Simulation summary

rev-vdW-DF2 gives Ta(CH<sub>3</sub>CH(CH<sub>2</sub>)CH<sub>3</sub>)F<sub>4</sub>(ad) → TaF<sub>4</sub>(ad) + CH<sub>3</sub>CH(CH<sub>2</sub>)CH<sub>3</sub>(ad) on Al<sub>3</sub>Ta(110) (Al-terminated) (remark: the barrier may be too low, as DFT didn't follow the whole path) a d(Ta–C) at the transition state for the bond being cleaved of 3.17 angstrom, a TS imaginary mode frequency with a frozen slab (absolute value) of 38 cm⁻¹, a transition-state net Bader charge of the adsorbate of -2.03 e and a ΔZPE‡ (forward) of -0.02 eV.